[DD-r2SCANH] strontium oxide SrO [P6_3/mmc], +1% biaxial strain in the (11-20) plane: calculated VBM–CBM gap = 5.5 eV [expt.: unstrained SrO (NaCl type, Fm-3m): band gap = 6.0 eV (approximate)]
[GGA-PBEsol] Ba2Ag4In3Ga [P-4m2], +1% uniaxial strain along [110], other dimensions held: D(E) averaged from about 0.2 eV below to about 0.2 eV above E_F = 0.679 states/eV per atom, total energy per atom referenced to zero strain = 0.371 meV atom⁻¹, uniaxial stress σ (positive in tension) = 0.614 GPa
[GFN1-xTB (tight binding)] silver silicide Ag6Si [R-3m]: single-crystal elastic constant C11 = -41.91 GPa, single-crystal elastic constant C12 = 276.6 GPa, single-crystal elastic constant C13 = 96.83 GPa, single-crystal elastic constant C33 = 148.2 GPa, single-crystal elastic constant C44 = -158.6 GPa
[HSE] La-Pd-Au-Ag compound La2PdAuAg4 [P1]: D(E) averaged from about 0.4 eV below to about 0.4 eV above E_F = 0.305 states/eV per atom
[mTASK] V3PO7 [R3m], spins up-up-down: maximum atom-resolved spin moment = 1.991 Bohr magnetons
[HSE] Y-Au-Al compound YAu2Al2 [I4/mmm]: K_0 = 107 GPa
[TASK] Ra2SH2 [I4/mmm]: median photon energy of the optical transitions = 8.248 eV
[HSE] Ga2Al4N3As3 [Cm] (remark: doubtful: it includes the strain energy of another functional's geometry): E_form = -0.6 eV atom⁻¹